HSE06 on r²SCAN geometries predicts that a Ga atom (bonded to 4 O; 3.01 Å from the defect) at interstitial H (charge -1; as a hydroxyl; nearest metals Zn at 2.5 Å, In at 2.6 Å, In at 2.6 Å, Zn at 2.9 Å and Ga at 3.0 Å) in amorphous In-Ga-Zn oxide (In:Ga:Zn = 2:2:1) (remark: such values missed their lab check; a learned potential made the glass; metals trap two of the electrons, and in HSE06 such forms are almost never as stable as charge +1; includes a lasting rearrangement of the glass) has a gallium-71 quadrupolar coupling C_Q of 13.8 MHz.
r²SCAN with semicore states gives a Ga atom (bonded to 4 O at 1.79 to 1.98 Å) in amorphous Ga-Zn oxide (Ga:Zn = 5:1) (defect-free, quenched sample 1) (remark: such values missed their lab check; a learned potential made the glass) a gallium-71 quadrupolar coupling C_Q of 29.0 MHz.
r2SCAN predicts that a Ga atom (bonded to 4 O; 3.85 Å from the defect) at an O vacancy holding one H (charge -1; as H on metal; the missing O was bonded to 4 Zn; nearest metals Zn at 1.5 Å, Zn at 1.7 Å, In at 2.1 Å, Zn at 2.7 Å and Zn at 3.3 Å) in amorphous In-Ga-Zn oxide (In:Ga:Zn = 1:1:4) (remark: such values missed their lab check; a learned potential made the glass; it may ionize in a larger cell; metals trap two of the electrons, and in HSE06 such forms are almost never as stable as charge +1) has a gallium-71 quadrupolar coupling C_Q of -13.7 MHz and an asymmetry ηQ of the quadrupole coupling tensor of 0.59.
LAK on r²SCAN geometries gives a Ga atom (bonded to 4 O; 2.90 Å from the defect) at an O vacancy (charge +2; the missing O was bonded to 1 In, 1 Ga and 2 Zn; nearest metals Zn at 2.3 Å, Zn at 2.3 Å, Ga at 2.9 Å, Ga at 3.2 Å and In at 3.7 Å) in amorphous indium gallium zinc oxide with an atomic ratio of In:Ga:Zn = 4:2:3 (remark: such values missed their lab check; a learned potential made the glass; includes a lasting rearrangement of the glass) a gallium-71 quadrupolar coupling C_Q of 11.9 MHz.
LAK on r²SCAN geometries gives a Ga atom (bonded to 4 O; 2.54 Å from the defect) at interstitial H (charge -1; as a hydroxyl; nearest metals Ga at 2.4 Å, Ga at 2.5 Å, Ga at 2.9 Å, In at 3.1 Å and Ga at 3.3 Å) in amorphous indium gallium zinc oxide with an atomic ratio of In:Ga:Zn = 1:4:1 (remark: such values missed their lab check; a learned potential made the glass; metals trap two of the electrons, and in HSE06 such forms are almost never as stable as charge +1) a gallium-71 quadrupolar coupling C_Q of -14.3 MHz.
HSE06 on r²SCAN geometries predicts that a Ga atom (bonded to 5 O at 1.85 to 2.00 Å) in a-In-Ga-O (cation ratio In:Ga = 1:2) (quenched, defect-free, sample ID 1) (remark: such values missed their lab check; a learned potential made the glass) has a gallium-71 quadrupolar coupling C_Q of -17.7 MHz.
r2SCAN gives a Ga atom (bonded to 4 O; 3.77 Å from the defect) at interstitial H (charge -1; as a hydroxyl; nearest metals Ga at 2.3 Å, In at 2.5 Å, In at 2.8 Å, In at 3.1 Å and In at 3.4 Å) in a-In-Ga-O (cation ratio In:Ga = 1:1) (remark: such values missed their lab check; a learned potential made the glass; metals trap two of the electrons, and in HSE06 such forms are almost never as stable as charge +1; includes a lasting rearrangement of the glass) a gallium-71 quadrupolar coupling C_Q of 19.7 MHz and an asymmetry ηQ of the quadrupole coupling tensor of 0.23.
HSE06 on r²SCAN geometries gives a Ga atom (bonded to 4 O; 3.30 Å from the defect) at interstitial H (charge -1; as a hydroxyl; nearest metals Zn at 2.4 Å, Zn at 2.5 Å, In at 2.6 Å, In at 2.6 Å and In at 3.1 Å) in amorphous indium gallium zinc oxide with an atomic ratio of In:Ga:Zn = 5:1:6 (remark: such values missed their lab check; a learned potential made the glass; it may ionize in a larger cell; metals trap two of the electrons, and in HSE06 such forms are almost never as stable as charge +1; includes a lasting rearrangement of the glass) a gallium-71 quadrupolar coupling C_Q of 25.5 MHz.
LAK on r²SCAN geometries predicts that a Ga atom (with a share of the trapped electrons; neighbours O at 1.86, 1.90 and 1.92 Å; nearest metal In at 2.59 Å; 2.45 Å from the defect) at interstitial H (charge -1; as a hydroxyl; nearest metals Zn at 2.3 Å, Ga at 2.5 Å, Ga at 2.5 Å, Zn at 2.6 Å and Zn at 2.8 Å) in amorphous In-Ga-Zn oxide (In:Ga:Zn = 2:1:2) (remark: such values missed their lab check; a learned potential made the glass; metals trap two of the electrons, and in HSE06 such forms are almost never as stable as charge +1) has a gallium-71 quadrupolar coupling C_Q of -12.4 MHz and an asymmetry ηQ of the quadrupole coupling tensor of 0.48.
r²SCAN with semicore states gives a Ga atom (bonded to 4 O at 1.84 to 1.90 Å) in amorphous indium gallium zinc oxide with an atomic ratio of In:Ga:Zn = 2:1:3 (quenched, defect-free, sample ID 2) (remark: such values missed their lab check; a learned potential made the glass) a gallium-71 quadrupolar coupling C_Q of -8.9 MHz.
HSE06 on r²SCAN geometries predicts that a Ga atom (bonded to 4 O; 3.29 Å from the defect) at interstitial H (charge -1; as a hydroxyl; nearest metals Zn at 2.6 Å, In at 2.7 Å, In at 2.7 Å, Ga at 3.0 Å and Ga at 3.3 Å) in a-InGaZnO4 at a low density of 5.24 g/cm³ (remark: such values missed their lab check; a learned potential made the glass; metals trap two of the electrons, and in HSE06 such forms are almost never as stable as charge +1; includes a lasting rearrangement of the glass) has a gallium-71 quadrupolar coupling C_Q of -15.5 MHz.
r2SCAN gives a Ga atom (bonded to 5 O; to 4 O without the defect; 3.71 Å from the defect) at interstitial H (charge -1; as H on metal; nearest metals In at 1.7 Å, Ga at 1.9 Å, Zn at 2.9 Å, Ga at 3.0 Å and Ga at 3.2 Å) in amorphous indium gallium zinc oxide with an atomic ratio of In:Ga:Zn = 3:1:2 (remark: such values missed their lab check; a learned potential made the glass; usually not the lowest form at this charge) a gallium-71 quadrupolar coupling C_Q of -16.5 MHz and an asymmetry ηQ of the quadrupole coupling tensor of 0.36.